DFT results

[DFT-PBE] GaAl2P3 (P3m1, no. 156): theoretical density = 2.873 g/cm^3, mean nearest-neighbor separation = 2.381 Å, length of lattice vector a = 3.885 Å, lattice parameter c = 19.16 Å, mean distance between the phosphorus site and the 4 closest atoms = 2.384 Å
[DFT-PBE] BaTaO3 (Pm-3m): theoretical density = 8.666 g/cm^3, mean nearest-neighbor separation = 2.233 Å, length of lattice vector a = 4.125 Å, mean distance between the tantalum site and the 6 closest atoms = 2.062 Å
[PBE+D3(BJ)] In2Sb2SeTe5 (Pm): theoretical density = 6.598 g/cm^3, mean nearest-neighbor separation = 2.919 Å, length of lattice vector a = 7.306 Å, b lattice parameter = 4.229 Å, lattice parameter c = 10.00 Å, β (conventional cell) = 104.3 deg
[DFT-PBEsol] ordered Ca0.5Sr0.5HfO3 (P4/mmm, no. 123): theoretical density = 7.104 g/cm^3, mean nearest-neighbor separation = 2.203 Å, length of lattice vector a = 4.079 Å, lattice parameter c = 8.157 Å, mean distance between the calcium site and the 12 closest atoms = 2.870 Å
[DFT-PBE] ScNaInHg (P4/nmm, no. 129): theoretical density = 6.851 g/cm^3, mean nearest-neighbor separation = 3.083 Å, length of lattice vector a = 5.033 Å, lattice parameter c = 7.335 Å, mean distance between the scandium site and the 14 closest atoms = 3.321 Å
[DFT-r2SCAN] PAs (R3m, no. 160): theoretical density = 4.459 g/cm^3, mean nearest-neighbor separation = 2.416 Å, length of lattice vector a = 3.626 Å, lattice parameter c = 10.39 Å, mean distance between the phosphorus site and the 3 closest atoms = 2.416 Å
[DFT-r2SCAN] roquesite (CuInS2): theoretical density = 4.748 g/cm^3, mean nearest-neighbor separation = 2.356 Å, length of lattice vector a = 5.520 Å, lattice parameter c = 11.13 Å, mean distance between the sulfur site and the 4 closest atoms = 2.400 Å; vs observed: density 4.75 g/cm³ (chalcopyrite), a = 5.51, c = 11.05 Å (roquesite)
[DFT-PBEsol] Ba3B2As4 (P212121, no. 19): theoretical density = 4.484 g/cm^3, mean nearest-neighbor separation = 2.299 Å, length of lattice vector a = 4.766 Å, b lattice parameter = 13.50 Å, lattice parameter c = 16.89 Å, mean radius of the first coordination shell around the arsenic site = 1.866 Å
[DFT-PBEsol] Sn5Se4Te (C2/m): theoretical density = 6.355 g/cm^3, mean nearest-neighbor separation = 2.962 Å, length of lattice vector a = 14.08 Å, b lattice parameter = 4.250 Å, lattice parameter c = 10.40 Å, β (conventional cell) = 119.5 deg
[DFT-PBEsol] ordered Ge0.5Si0.5O2 (Cmmm, no. 65): theoretical density = 5.239 g/cm^3, mean nearest-neighbor separation = 1.815 Å
[DFT-PBE] NbN (Fm-3m, no. 225): theoretical density = 8.211 g/cm^3, mean nearest-neighbor separation = 2.211 Å, length of lattice vector a = 4.422 Å, min. NN distance for Nb = 2.211 Å; vs observed: density 8.47 g/cm³ (cubic, 298 K), a = 4.42 Å (rock salt)
[DFT-PBE] Cu2Co3Ni3 (R-3m, no. 166): theoretical density = 8.873 g/cm^3, mean nearest-neighbor separation = 2.432 Å, length of lattice vector a = 3.994 Å, lattice parameter c = 19.51 Å, mean distance between the copper site and the 14 closest atoms = 2.605 Å